Simulation summary

We ran r²SCAN+rVV10 on benzaldehyde adsorbed on dried amorphous SiO2, with strained, exposed Si and 1.4 free OH per nm² (coverage 0.69 per nm², reacted: its O on 1 Si, 1 of its C on 1 O, inserted into a surface bond, and in the surface 1 Si-O bond opened) (remark: this method missed its lab check; one small patch, and a learned potential made the glass; the surface is metastable, as it has a lower form; other products may be lower) and found that its reactive adsorption energy from the gas (negative if exothermic) is -2.07 eV.
When CH2 on mono-H-terminated Si(100)-(2×1), both dimer atoms carrying one H each (coverage 0.85 per nm², reacted: CH3 (with H from the surface, on Si)) is calculated with ωB97M-V//r²SCAN+rVV10 (remark: not checked against measurements; other products may be lower), the reactive adsorption energy from the gas (negative if exothermic) is -5.01 eV.